r²SCAN on HSE06 geometries run on HfZrO4 in Pc, monoclinic, Au atom occupying a Hf lattice site, polar orthorhombic phase, Hf and Zr in alternate (001) planes, charge -2, spin 1/2, about C1 symmetry finished: total spin-up minus spin-down population of the Au atoms = 0.53 electrons, total spin-up minus spin-down population of the Hf atoms = 0.01 electrons, total spin-up minus spin-down population of the O atoms = 0.44 electrons, total spin-up minus spin-down population of the Zr atoms = 0.01 electrons
PBEsol on HSE06 geometries run on wurtzite GaN in P6_3mc, hexagonal, Au atom occupying a Ga lattice site, charge +1, spin 3/2, about C3v symmetry finished: total spin-up minus spin-down population of the Au atoms = 0.77 electrons, total spin-up minus spin-down population of the Ga atoms = 0.09 electrons, total spin-up minus spin-down population of the N atoms = 2.14 electrons